Simulation summary

[harmonic transition-state theory on optB88-vdW//rev-vdW-DF2] the reaction Ru(Me-amd)(CO)2* → Ru(Me-amd)(CO)* + CO* on Ru(0001), Me-amd: N,N'-dimethylacetamidinate (remark: the same calculation in rev-vdW-DF2 missed its lab check on barriers): log₁₀ of the forward rate constant kf (s⁻¹) at 200 °C = 8.4, log₁₀ of the forward rate constant kf (s⁻¹) at 300 °C = 9.3, log₁₀ of the forward rate constant kf (s⁻¹) at 400 °C = 9.9, log10 of the site-normalized backward rate constant in s⁻¹ at unit coverages, 300 °C = 6.5
[harmonic transition-state theory on r2SCAN+rVV10//rev-vdW-DF2] surface reaction AlH3Br_ads → AlH3_ads + Br_ads on single-crystal Mo(110) (remark: the same calculation in rev-vdW-DF2 missed its lab check on barriers; a bond is so stretched that an adsorbate may be little more than its pieces; no saddle, as the path falls straight to the products; further bonds break past the saddle): log₁₀ of the forward rate constant kf (s⁻¹) at 200 °C = 11.5, log₁₀ of the forward rate constant kf (s⁻¹) at 300 °C = 11.8, log₁₀ of the forward rate constant kf (s⁻¹) at 400 °C = 12.0